Computed values

We ran r²SCAN+rVV10 on BaLaO2 (R-3m) and found that its ΔE<sub>f</sub> is -3.02 eV atom⁻¹.